amorphous InGaZnO_x (In/Ga/Zn molar ratio 1/4/1), O vacancy with one H 2.2 Å away (charge 0; as H on metal; the missing O was bonded to 3 Ga; the metals nearest to the vacant site are Ga at 1.6 Å, Ga at 1.7 Å, Ga at 2.4 Å, Ga at 3.7 Å and Ga at 3.7 Å) | HSE06 on r²SCAN geometries (remark: not checked against measurements; a learned potential made the glass; this form is never the stable one in HSE06) | standard deviation of the complete electron paramagnetic resonance line shape from hyperfine coupling to indium, gallium and hydrogen nuclei: 67.6 mT | rms width of the whole ESR spectrum from In, Ga and H hyperfine coupling with the dominant nucleus omitted: 13.3 mT | spin participation ratio (as a fraction of a cell of about 170 atoms): 0.029
HfO2 (space group Pca21), C on O's site next to Y on Hf's site, in its lowest form at each charge | DD-r²SCAN (remark: not checked against measurements) | lowest eigenvalue of the elastic dipole tensor in charge state -1, with the Fermi level at the VBM (positive for lattice expansion): 7.7 eV | intermediate principal value of the elastic dipole tensor (positive = expansive) for charge state -1, Fermi level at the VBM: 13.0 eV | elastic dipole tensor, max. principal value (q = -1, EF at VBM, > 0 for expansion): 26.0 eV
(0001) surface of β-Si3N4 with 6.0 NH2 nm⁻² and 6.0 NH nm⁻², etch step (*N)2(*NH)Si(NH2) + HF(g) + H2O(g) → (*N)2SiF(NH2)···*NH2 + H2O(g) (HF adding across the Si-N back bond (to *NH), with H2O as the proton's relay), 1.50 nm² cell | transition-state theory on r²SCAN+rVV10 (remark: this method missed its lab check on barriers; a lower path may exist; the products lie above the transition state) | base-10 logarithm of the forward rate constant in s⁻¹ at 25 °C, with the adsorbed state as the initial state: -11.0 | base-10 logarithm of the forward rate constant in s⁻¹ at 250 °C, with the adsorbed state as the initial state: -1.0 | base-10 logarithm of the forward rate constant in s⁻¹ at 600 °C, with the adsorbed state as the initial state: 4.2
C-type Y2O3, Y-site Si complexed with Y-site Ge (Si_Y–Ge_Y), charge +1, spin 1/2, on the Y site with 6 O at a mean 2.28 Å and the Y site with 6 O at a mean 2.28 Å, about C1 symmetry, nucleus: O with 3 Y at 2.17 to 2.24 Å, 2.59 Å from the atom with the most spin, the lower in isotropic coupling's size of 2 such | r²SCAN on HSE06 geometries (remark: this charge is never the stable one; in a test radical the isotropic part was over 25% off the all-electron value) | isotropic ¹⁷O hyperfine constant A_iso: -43.6 MHz | anisotropic part b of the ¹⁷O hyperfine interaction (A∥ = a_iso + 2b): -10.1 MHz